1. InGaZnO4 quenched into the amorphous state at 270 K ps⁻¹, O atom (bonded to 2 Ga and 2 Zn; 2.99 Å from the defect) at interstitial H (charge -1; as a hydroxyl; nearest metals Ga at 2.2 Å, Ga at 2.3 Å, Ga at 2.6 Å, Zn at 2.7 Å and Ga at 2.8 Å): DFT (r2SCAN) (remark: not checked against measurements; a learned potential made the glass; metals trap two of the electrons, and in HSE06 such forms are almost never as stable as charge +1; includes a lasting rearrangement of the glass; without the cell's charged background, about 0.2 eV higher per unit of positive charge; with the core hole its sign may differ) initial-state O 1s core-level shift (CLS) from the mean O binding energy in the defect-free film 0.38 eV, defect-induced initial-state shift in the O 1s binding energy of the same atom 0.38 eV